[r2SCAN+rVV10] bare Cu(111) slab, C atom (bonded to 2 H, C and Zn; one of 2 alike) of intact adsorbed ZnEt2, adsorbed at an areal density of 0.67/nm² (remark: at best metastable, as a reacted form is lower): r(C-H) = 1.10 Å, d_C-C = 1.52 Å, r(C-Zn) = 1.99 Å, height relative to the topmost heavy atom of the surface before adsorption = 2.9 Å